formation of [Co(C₂H₄N₄)(H₂O)₅]²⁺ from [Co(H₂O)₆]²⁺ and C₂H₄N₄ in aqueous solution with release of H₂O, ligand, in any protonation state: 3-amino-1,2,4-triazole / ωB97M-V/C-PCM//B3LYP-D4 with no outer waters (remark: the same calculation in ωB97M-V/SMD missed its lab check) / log₁₀ K_bind (25 °C): 3.5